We ran HISS on the (101) surface plane of Fe<sub>8</sub>Si (I4/mmm) (thickness t = 9.3 Å) (remark: doubtful) and found that its WF is 3.85 eV.